## Li2ZnSi (P63/mmc)
HISS results
calculated band-gap energy: 0.00 eV

## Fr2NiH4 (I4/mmm)
DFT (r2SCAN) results
calculated band-gap energy: 1.15 eV